Crystal, System, Method, Remark, Result
α-cristobalite SiO2(101) with a single-silanol density of 4.9 nm⁻², "band of the antisymmetric C-H stretch of CH3 bonded to O (6 modes per cell) at the reacting site before the step O-Hf(OMe)3* + H2O → O-Hf(OH)(OMe)2* + MeOH (earlier: Hf(OMe)4 monomer binds at O-H and loses OMe as MeOH), simulation cell of 1.6 nm²", rev-vdW-DF2, -, mean internuclear distance r of the bonds taking part in the stretch 1.104 Å
amorphous InGaZnO4 with a surface OH density of 6.9 nm⁻², "band of the O-H stretch of weakly hydrogen-bonded OH bonded to two Zn (one mode per cell) at the reacting site before the step O-SiH3* + H2O → O-SiH2(OH)* + H2 (earlier: SiH3(NiPr2) binds at O-H and loses NiPr2 as HNiPr2), simulation cell of 1.2 nm²", r2SCAN+rVV10, "one small patch, and a learned potential made the glass", mean internuclear distance r of the bonds taking part in the stretch 0.969 Å; Cartesian spring constant between the bonded atoms along the internuclear axis 46.9 eV/Å²; H···O H-bond distance 2.32 Å
amorphous Si3N4 with 4.3 NH2 and 4.3 NH per nm², "band of the Si-N stretch of NH bonded to Hf and Si (mixed with the bend of NH bonded to Hf and Si; one mode per cell) at the reacting site after the step N-H* + HfCl4 → N-HfCl3* + HCl, 1.2 nm² cell", r2SCAN+rVV10, "one small patch, and a learned potential made the glass; the product may have lower forms", mean internuclear distance r of the bonds taking part in the stretch 1.704 Å; Cartesian spring constant between the bonded atoms along the internuclear axis 20.9 eV/Å²; relative contribution of the named vibration to the band 53 %
(001) facet of monoclinic ZrO2 hydroxylated to 7.5 bridging OH sites per nm², "band of the O-H stretch of hydrogen-bonded OH bonded to two Zr (3 modes per cell) at the reacting site before the step O-H* + MoO2Cl2 → O-MoO2Cl* + HCl, simulation cell of 1.1 nm²", DFT (PBEsol), -, mean internuclear distance r of the bonds taking part in the stretch 0.994 Å
uncovered (110) face of copper, "band of the symmetric Cu-O stretch of O bonded to two Cu and Mo (one mode per cell) at the reacting site after the step MoO2Cl2 → MoO2Cl* + Cl*, simulation cell of 1.1 nm²", rev-vdW-DF2, the product may have lower forms, mean internuclear distance r of the bonds taking part in the stretch 2.064 Å
uncovered (111) face of rhodium, "band of the Si-Cl stretch of Cl bonded to Rh and Si (one mode per cell) at the reacting site before the step SiH2Cl* → SiH2* + Cl* (earlier: SiH2Cl2 dissociates at its bond to Cl), simulation cell of 1.0 nm²", r2SCAN+rVV10, -, mean internuclear distance r of the bonds taking part in the stretch 2.173 Å; Cartesian spring constant between the bonded atoms along the internuclear axis 7.0 eV/Å²; relative contribution of the named vibration to the band 55 %
uncovered (110) face of molybdenum, "band of the antisymmetric Mo-C stretch of C bonded to three Mo, O and W (the highest in wavenumber of 3 such; one mode per cell) at the reacting site after the step W(CO)6 → W(CO)5* + CO*, simulation cell of 1.1 nm²", rev-vdW-DF2, the product may have lower forms, mean internuclear distance r of the bonds taking part in the stretch 2.164 Å
hydroxyl-terminated monoclinic HfO2(-111) with 2.3 terminal and 2.3 bridged OH per nm², "band of the C-H stretch of CH3 bonded to C (mixed with the C-H stretch of CH2 bonded to C and Ga; one mode per cell) at the reacting site after the step O-H* + GaEt3 → O-GaEt2* + C2H6, simulation cell of 1.3 nm²", r2SCAN+rVV10, the product may have lower forms, mean internuclear distance r of the bonds taking part in the stretch 1.096 Å; Cartesian spring constant between the bonded atoms along the internuclear axis 28.9 eV/Å²; relative contribution of the named vibration to the band 56 %
"H2S/zb-ZnS(110) (one molecule per top-layer Zn, 1/3 dissociated into SH and H)", "band of the antisymmetric Si-C stretch of CH3 bonded to Si (mixed with the rock of CH3 bonded to Si; one mode per cell) at the reacting site after the step S-H* + SiMe3(NMe2) → S-SiMe3* + HNMe2, simulation cell of 1.2 nm²", r2SCAN+rVV10, the product may have lower forms, mean internuclear distance r of the bonds taking part in the stretch 1.855 Å; Cartesian spring constant between the bonded atoms along the internuclear axis 15.3 eV/Å²; relative contribution of the named vibration to the band 58 %
hydroxylated h-La2O3(0001) (10.0 OH nm⁻²), "band of the antisymmetric La-O stretch of O bonded to Hf and three La (mixed with the Hf-O stretch of OH bonded to Hf and two La; skeletal bend at La bonded to eight O; one mode per cell) at the reacting site after the step O-H* + HfCl4 → O-HfCl3* + HCl, simulation cell of 1.2 nm²", DFT (PBEsol), one of several forms of this termination; the product may have lower forms, mean internuclear distance r of the bonds taking part in the stretch 2.489 Å
(2×1) Si(001) with H termination everywhere else, "band of the Si-Cl stretch of Cl bonded to Si (one mode per cell) at the reacting site before the step Cl* + H* → HCl(g) (with one atom from each of two neighbouring top atoms that aren't dimerised (SiH-Cl and SiH-H); each site atom also has an outer H), simulation cell of 2.4 nm²", r2SCAN+rVV10, -, mean internuclear distance r of the bonds taking part in the stretch 2.072 Å; Cartesian spring constant between the bonded atoms along the internuclear axis 13.7 eV/Å²
bare Ru(0001), "band of the symmetric Ru-C stretch of CH3 bonded to three Ru (one mode per cell) at the reacting site after the step AlMe2(OiPr) → AlMe(OiPr)* + Me*, 1.0 nm² cell", r2SCAN+rVV10, the product may have lower forms, mean internuclear distance r of the bonds taking part in the stretch 2.287 Å; Cartesian spring constant between the bonded atoms along the internuclear axis 2.1 eV/Å²
bare rutile TiO2(110), "band of the Mo-O stretch of O bonded to Mo and Ti (mixed with the symmetric Mo-O stretch of O bonded to Mo and two Ti; one mode per cell) at the reacting site after the step MoO2Cl2 → MoO2Cl* + Cl*, 1.1 nm² cell", DFT (PBEsol), the product may have lower forms, mean internuclear distance r of the bonds taking part in the stretch 1.824 Å
bare C-type (bixbyite) In2O3(111), "band of the In-O stretch of O bonded to Hf and three In (mixed with the In-O stretch of O bonded to Hf and two In; symmetric Hf-Cl stretch of Cl bonded to Hf; one mode per cell) at the reacting site after the step HfCl4 → HfCl3* + Cl*, simulation cell of 1.8 nm²", r2SCAN+rVV10, the product may have lower forms, mean internuclear distance r of the bonds taking part in the stretch 2.246 Å; Cartesian spring constant between the bonded atoms along the internuclear axis 3.2 eV/Å²
uncovered (111) face of aluminum, "band of the Mo-C stretch of C bonded to Mo and O (one mode per cell) at the reacting site after the step Mo(CO)6 → Mo(CO)5* + CO*, simulation cell of 1.1 nm²", DFT (PBEsol), the product may have lower forms, mean internuclear distance r of the bonds taking part in the stretch 2.018 Å
hydroxyl-terminated α-Al2O3(0001) (15.3 μ-OH/nm²), "band of the O-H stretch of hydrogen-bonded OH bonded to two Al (the 4th highest in wavenumber of 4 such; one mode per cell) at the reacting site after the step O-H* + (O)2HfCl2* → (O)3HfCl* + HCl (earlier: HfCl4 binds at O-H and loses Cl as HCl, then the grafted group loses Cl as HCl to another O-H), simulation cell of 1.4 nm²", r2SCAN+rVV10, the product may have lower forms, mean internuclear distance r of the bonds taking part in the stretch 0.968 Å; Cartesian spring constant between the bonded atoms along the internuclear axis 45.3 eV/Å²; H···O H-bond distance 1.92 Å
uncovered (110) face of tungsten, "band of the symmetric Mo-C stretch of C bonded to Mo and O (one mode per cell) at the reacting site after the step Mo(CO)6 → Mo(CO)5* + CO*, simulation cell of 1.1 nm²", r2SCAN+rVV10, the product may have lower forms, mean internuclear distance r of the bonds taking part in the stretch 2.036 Å; Cartesian spring constant between the bonded atoms along the internuclear axis 6.7 eV/Å²; relative contribution of the named vibration to the band 55 %
4H-SiC(0001) surface with each topmost Si atom terminated by one OH group, "band of the Si-O stretch of OH bonded to Si (the lower in wavenumber of 2 such; 8 modes per cell) at the reacting site before the step O-H* + MoO2Cl2 → O-MoO2Cl* + HCl, simulation cell of 1.0 nm²", rev-vdW-DF2, an idealized termination, mean internuclear distance r of the bonds taking part in the stretch 1.670 Å
"Ge(100)-(2×1), with one OH and one H on each dimer, and every OH on the same side of the row", "band of the antisymmetric Hf-N stretch of N bonded to two C and Hf (mixed with the rock of CH3 bonded to N; symmetric N-C stretch of CH3 bonded to N; one mode per cell) at the reacting site after the step O-H* + Hf(NMe2)4 → O-Hf(NMe2)3* + HNMe2, 1.3 nm² cell", r2SCAN+rVV10, the product may have lower forms, mean internuclear distance r of the bonds taking part in the stretch 2.019 Å; Cartesian spring constant between the bonded atoms along the internuclear axis 19.6 eV/Å²; relative contribution of the named vibration to the band 50 %
"TiN(111), with a full layer of NH in the places of the next N", "band of the antisymmetric Ti-N stretch of N bonded to Mo and three Ti (mixed with the antisymmetric Ti-N stretch of NH bonded to three Ti; Mo-Cl stretch of Cl bonded to Mo; one mode per cell) at the reacting site after the step N-H* + MoO2Cl2 → N-MoO2Cl* + HCl, 0.9 nm² cell", rev-vdW-DF2, an idealized termination; the product may have lower forms, mean internuclear distance r of the bonds taking part in the stretch 2.113 Å
"Si0.5Ge0.5(100) bearing OH at the Si end and H at the Ge end of each dimer, zigzagging along the dimer row", "band of the antisymmetric Si-C stretch of CH3 bonded to Si (mixed with the rock of CH3 bonded to Si; 2 modes per cell) at the reacting site after the step O-H* + SiMe3(NMe2) → O-SiMe3* + HNMe2, simulation cell of 1.2 nm²", DFT (PBEsol), one random arrangement of the alloy; the product may have lower forms, mean internuclear distance r of the bonds taking part in the stretch 1.869 Å
clean Si0.75Ge0.25(001)-2×1, "band of the Si-H stretch of SiH bonded to three Si (one mode per cell) at the reacting site after the step PH3(g) → PH2* + H* (at the two atoms of one dimer (bare Si and bare Si)), 2.4 nm² cell", r2SCAN+rVV10, the product may have lower forms, mean internuclear distance r of the bonds taking part in the stretch 1.491 Å; Cartesian spring constant between the bonded atoms along the internuclear axis 16.2 eV/Å²